DFT results

r²SCAN predicts that the (100) surface of ThCr2Si2-type GdIr2Si2 (6.1 Å film) (remark: not the ground state) has a DOS within ~0.2 eV of EF of 0.534 states/eV per atom, a spin polarization around the Fermi energy of 20.44 % and a largest on-site spin moment of 7.196 μB. GGA-PBEsol predicts that the (001) surface of CeNbO4 (cerium niobium oxide) (I41/a, tetragonal) (5.6 Å film) (remark: doubtful) has a DOS within ~0.2 eV of EF of 1.322 states/eV per atom.